[r²SCAN+rVV10] P63mc CdS(10-10) on C2/m As2Te3(100): work of separation W_sep = 0.253 J m-2, minimum atom–atom distance between film and substrate = 3.09 Å, interfacial dipole = 0.686 eV
[r²SCAN+rVV10] Al2O3(100) [C2/m] on top of Ga2O3(100) [C2/m]: work of separation W_sep = 2.05 J m-2, minimum atom–atom distance between film and substrate = 1.92 Å, interfacial dipole = 0.156 eV
[r²SCAN+rVV10 with HSE06 band edges] LiOH(001) [P4/nmm]/BaTiO3(100) [P4mm]: valence-band offset (LiOH minus BaTiO3) = -0.679 eV, conduction-band offset (LiOH minus BaTiO3) = 2.22 eV
[r²SCAN+rVV10 with HSE06 band edges] BP(110) [F-43m] contacted by HfSiS(001) [P4/nmm] (remark: this method failed a lab check: a barrier's change between two metals on one substrate): electron barrier height = 0.987 eV, hole barrier height = 0.963 eV
[r²SCAN+rVV10 with HSE06 band edges] Y2SiO5(10-1) [C2/c]/PrOI(001) [P4/nmm] (remark: 4f levels left out): valence-band offset (Y2SiO5 minus PrOI) = -0.357 eV, conduction-band offset (Y2SiO5 minus PrOI) = 1.88 eV
[HSE06 + SOC] ZnS1−xTex (x = 0.375)–ZnSe heterointerface, pseudomorphic on GaAs(001): conduction-band offset (ZnSe minus ZnS0.625Te0.375) = -0.145 eV, valence-band offset (ZnS0.625Te0.375 minus ZnSe) = 0.433 eV, calculated energy gap of ZnS0.625Te0.375 = 2.03 eV, calculated energy gap of ZnSe = 2.32 eV
[r²SCAN+rVV10] Mo(110) [Im-3m] on top of Y2SiO5(11-1) [C2/c] (remark: this method failed a lab check: work of separation): work of separation W_sep = 1.41 J m-2
[HSE06 + SOC] GaSb/InAs0.5625Sb0.4375 on GaSb(001) (remark: a layer has next to no gap): conduction-band offset (InAs0.5625Sb0.4375 minus GaSb) = -0.681 eV, valence-band offset (GaSb minus InAs0.5625Sb0.4375) = 0.131 eV, calculated energy gap of GaSb = 0.589 eV, calculated energy gap of InAs0.5625Sb0.4375 = 0.0393 eV